DFT results

[DFT-LDA] Sn₃ZrS₆Te₂ (Cm), P_S (site 2 of 4), 1 in 12: substitution energy E_sub = 1.54 eV
[DFT (r2SCAN)] NbTiSi₂As₂ (P4mm), Mn_Ti, 1 in 4: substitution energy E_sub = 2.17 eV